[r2SCAN] substitutional P on Mo sites at the MoSi2(110)/TiN(111) interface (tetragonal MoSi2, N-terminated TiN), one solute atom per 0.71 nm², matched at 4:9 surface cells, rotated by 0.1°, TiN strained by 0.9% and 0.6% (remark: not checked against measurements; an idealized interface, with no sites tried inside the TiN; the fracture surfaces are metastable): free-surface segregation energy from a substitutional site in bulk MoSi2 (negative if bound), solute on the MoSi2 fracture surface = -8.30 eV